Computed values

Task: estimate the LAK on r²SCAN geometries result for an O atom (neighbours Zn at 1.87 Å (which has 4 O), Ga at 1.90 Å (3 O), In at 2.04 Å (5 O); 3.27 Å from the defect) at an O vacancy (charge 0; the missing O was bonded to 2 Ga and 1 Zn; nearest metals Zn at 1.6 Å, Ga at 1.7 Å, Ga at 2.3 Å, Ga at 2.8 Å and Zn at 3.7 Å) in amorphous indium gallium zinc oxide with an atomic ratio of In:Ga:Zn = 1:2:1 (remark: such values missed their lab check; a learned potential made the glass).
Answer: NQCC C_Q for ¹⁷O 5.70 MHz and ηQ 0.41

Q: What does HSE06 on r²SCAN geometries give for interstitial O at the threading screw (c-type) dislocation in AlN (space group P6_3mc, No. 186) (screw dislocation, b = [0001], line parallel to b, lowest-energy core configuration found, 1 defect per 10.0 Å of dislocation length) (remark: the same calculation in r2SCAN missed its lab check in Si)?
A: The binding energy to the dislocation in charge state 0 (positive = attractive) is 6.23 eV, the binding energy to the dislocation in charge state +2 (positive = attractive) is 6.78 eV and the binding energy to the dislocation in charge state -2 (positive = attractive) is 5.81 eV.